{"compound": "CaCuSeF", "space_group": "P4/nmm", "method": "r2SCAN", "remark": "without LO-TO splitting", "highest phonon wavenumber at q = 0 (without LO–TO splitting) [cm^-1]": 334}
{"compound": "thallium terbium sulfide (TlTbS₂)", "space_group": "R3̄m", "method": "r²SCAN+rVV10", "remark": "without LO-TO splitting", "highest phonon wavenumber at q = 0 (without LO–TO splitting) [cm^-1]": 276}
{"compound": "MnScO3", "space_group": "P63cm", "method": "r²SCAN+U", "remark": "without LO-TO splitting", "highest phonon wavenumber at q = 0 (without LO–TO splitting) [cm^-1]": 756}
{"compound": "K₂Al₂Sb₂O₇", "space_group": "P3̄m1", "method": "r2SCAN", "remark": "without LO-TO splitting", "highest phonon wavenumber at q = 0 (without LO–TO splitting) [cm^-1]": 1001}
{"compound": "Ba2Cd(BO3)2", "space_group": "C2/m", "method": "r2SCAN", "remark": "without LO-TO splitting", "highest phonon wavenumber at q = 0 (without LO–TO splitting) [cm^-1]": 1229}
{"compound": "Mn2GaCr3Se8", "space_group": "R-3m", "method": "r2SCAN", "remark": "without LO-TO splitting", "highest phonon wavenumber at q = 0 (without LO–TO splitting) [cm^-1]": 283}
{"compound": "zinc tin fluoride (ZnSnF₄)", "space_group": "P1", "method": "r2SCAN", "remark": "without LO-TO splitting", "highest phonon wavenumber at q = 0 (without LO–TO splitting) [cm^-1]": 514}
{"compound": "ordered Sr₀.₈Ca₀.₂O", "space_group": "I4/m", "method": "r2SCAN", "remark": "without LO-TO splitting", "highest phonon wavenumber at q = 0 (without LO–TO splitting) [cm^-1]": 378}
{"compound": "MgMnB₂O₅", "space_group": "P1̄", "method": "r²SCAN+U", "remark": "without LO-TO splitting", "highest phonon wavenumber at q = 0 (without LO–TO splitting) [cm^-1]": 1467}
{"compound": "BaAg₂GeS₄", "space_group": "I4̄2m", "method": "r2SCAN", "remark": "has imaginary modes; without LO-TO splitting", "highest phonon wavenumber at q = 0 (without LO–TO splitting) [cm^-1]": 389}
{"compound": "maricite NaNiPO4", "space_group": "Pnma", "method": "r²SCAN+U", "remark": "has imaginary modes; without LO-TO splitting", "highest phonon wavenumber at q = 0 (without LO–TO splitting) [cm^-1]": 1130}
{"compound": "calcium copper scandium selenide (CaCuScSe₃)", "space_group": "P2₁/m", "method": "r2SCAN", "remark": "without LO-TO splitting", "highest phonon wavenumber at q = 0 (without LO–TO splitting) [cm^-1]": 273}
{"compound": "Na₂MgGeO₄", "space_group": "Pc", "method": "r2SCAN", "remark": "without LO-TO splitting", "highest phonon wavenumber at q = 0 (without LO–TO splitting) [cm^-1]": 789}
{"compound": "CuSi₂P₃", "space_group": "Cc", "method": "r2SCAN", "remark": "without LO-TO splitting", "highest phonon wavenumber at q = 0 (without LO–TO splitting) [cm^-1]": 519}
{"compound": "Sr₂InO₃F", "space_group": "P4/nmm", "method": "r2SCAN", "remark": "has imaginary modes; without LO-TO splitting", "highest phonon wavenumber at q = 0 (without LO–TO splitting) [cm^-1]": 656}
{"compound": "beta-Ca₃N₂", "method": "r2SCAN", "remark": "without LO-TO splitting", "highest phonon wavenumber at q = 0 (without LO–TO splitting) [cm^-1]": 441}